First-principles data

According to PET-OMat-S (machine-learned potential), BaYAgCuO5 (space group P4mm) (-0.5% biaxial strain in the (001) plane) has an E(ε) − E(0) of 0.533 meV/atom and a mean biaxial stress (tension positive) of -1.184 GPa. At the MACE-MPA-0 (machine-learned potential) level, Hg2Nb2O7 (space group Fd-3m) (+1% biaxial strain in the (001) plane, other dimensions held) shows an E(ε) − E(0) of 2.534 meV/atom and a mean biaxial stress (tension positive) of 2.876 GPa. According to rigid-ion Morse (force field), Mg5O6Zn (space group P2/m, no. 10) (-3.6% uniaxial strain along [001], other dimensions held) has an E(ε) − E(0) of 12.43 meV/atom and a uniaxial stress (+ tensile, − compressive) of -11.93 GPa. At the PET-OMAD-S (machine-learned potential) level, Co2CuPtAl4 (space group P1) (+0.8% uniaxial strain along [001]) shows an E(ε) − E(0) of 0.494 meV/atom and a uniaxial stress (+ tensile, − compressive) of 1.574 GPa. At the PBE level, Ge2HfO8Zr (space group I-4, no. 82) (-1.5% biaxial strain in the (001) plane) shows an E(ε) − E(0) of 7.186 meV/atom and a mean biaxial stress (tension positive) of -7.082 GPa. According to PBEsol, sinoite (disilicon dinitride oxide) (-3% biaxial strain in the (001) plane) has an E(ε) − E(0) of 20.18 meV/atom and a mean biaxial stress (tension positive) of -8.456 GPa. At the PET-OMat-S (machine-learned potential) level, AsNb3P2 (space group Imm2, no. 44) (-2% uniaxial strain along [100]) shows an E(ε) − E(0) of 4.283 meV/atom and a uniaxial stress (+ tensile, − compressive) of -4.068 GPa. According to PBEsol, AlAuB7Ru3 (space group Pm, no. 6) (-1% biaxial strain in the (001) plane) (remark: doubtful) has an E(ε) − E(0) of 1.360 meV/atom.